Computed values

Task: estimate the GGA-PBE result for Mg2ZnF6 (I41/amd).
Answer: average volume per atom 12.9 Å3/atom

Q: What does r²SCAN+rVV10 give for elpasolite K2NaCoF6?
A: The average volume per atom is 13.1 Å3/atom.

Q: What does r²SCAN give for LuNi2Bi (Fm-3m)?
A: The average volume per atom is 17.0 Å3/atom.

Task: estimate the r²SCAN+rVV10 result for BaSi3P2Se4 (C2/c).
Answer: average volume per atom 24.6 Å3/atom

Task: estimate the r²SCAN result for Yb3Ag4 (Immm).
Answer: average volume per atom 24.2 Å3/atom

Task: estimate the r²SCAN+rVV10 result for NaBrF2 (R-3m).
Answer: average volume per atom 17.6 Å3/atom

Task: estimate the r²SCAN+rVV10 result for Na2CrTe2 (C2/m).
Answer: average volume per atom 28.5 Å3/atom

Task: estimate the r²SCAN+rVV10 result for MnFeSbO6 (P42nm).
Answer: average volume per atom 10.3 Å3/atom